transition-state theory on r2SCAN+rVV10 (no better than guessing on published processes) run on pristine Co(0001) against a methylated amorphous SiO2 model of SiOCH bearing 2.8 Si-CH3 and 1.4 OH groups per nm², initial uptake of bis(ethylcyclopentadienyl)ruthenium after the inhibitor bis(dimethylamino)dimethylsilane (100 Pa; a layer with a one-molecule gap in each cell wherever it stays, which leaves Co(0001) and SiOCH with none), precursor supplied at 10 Pa (remark: this method missed its lab check on sticking probabilities; first steps on ideal surfaces, not a film's selectivity; one patch of a glass that a learned potential made; the slab may have a lower form; this approach missed its lab check on selectivity; uptake on Co(0001) may be too high; uptake on SiOCH may be too high) finished: log10 of the uptake rate on Co(0001) over that on SiOCH (250 °C) = 18.6, log10 of the uptake rate on Co(0001) over that on SiOCH (350 °C) = 15.3